Simulation summary

Q: What does r2SCAN shifted to the HSE06 gap give for double perovskite Sr2GdNbO6?
A: The refractive index in the long-wavelength limit is 2.02, the high-frequency dielectric constant ε_∞ is 4.07, the real part of the complex refractive index at 589 nm is 2.06, the long-wavelength birefringence is 0.010, the birefringence Δn at 589 nm is 0.011 and the ν_d is 32.

Task: estimate the r2SCAN result for BaSrMgAg (F-43m).
Answer: ħω_p 3.99 eV, rms band velocity at the Fermi level 4.82 ×10⁵ m/s and ρ_0λ product 15.8 ×10⁻¹⁶ Ω m²